r2SCAN run on diamond cubic elemental silicon (space group Fd3̄m), substitutional vanadium (remark: may be far off, from a poor partition) finished: Bader charge of the V atom in charge state -1 = 0.93 e
HSE06 run on vanadium on Mo's site beside O on S's site in free-standing monolayer 2H-MoS2 (remark: such sites, shapes and spins missed their lab check) finished: net Bader charge of V in the 0 charge state = 1.57 e, nearest-neighbor O–V distance in charge state 0 = 1.93 Å, net Bader charge of O in the 0 charge state = -1.10 e, spin magnetic moment per supercell, charge state -1 = 0.0 μB, nearest-neighbor V–O distance in charge state -1 = 1.97 Å, net Bader charge of V in the -1 charge state = 1.56 e
r2SCAN run on cubic diamond (carbon), substitutional vanadium finished: Bader charge of the V atom in charge state +1 = 1.50 e, Bader charge of the V atom in charge state 0 = 1.43 e, Bader charge of the V atom in charge state -1 = 1.25 e
r2SCAN run on wurtzite gallium(III) nitride (space group P6₃mc), vanadium-for-gallium substitution finished: Bader charge of the V atom in charge state +2 = 2.03 e, Bader charge of the V atom in charge state +1 = 1.89 e, Bader charge of the V atom in charge state 0 = 1.69 e
r2SCAN run on zinc-blende aluminium arsenide (space group F4̄3m), vanadium-for-aluminum substitution finished: Bader charge of the V atom in charge state +1 = 1.29 e, Bader charge of the V atom in charge state 0 = 1.25 e, Bader charge of the V atom in charge state -1 = 1.11 e
r²SCAN+rVV10 run on cristobalite-like germanium(IV) selenide (space group I4̄2d), vanadium-for-germanium substitution finished: Bader charge of the V atom in charge state +1 = 1.45 e, Bader charge of the V atom in charge state 0 = 1.41 e, Bader charge of the V atom in charge state -1 = 1.36 e, Bader charge of the V atom in charge state -3 = 1.35 e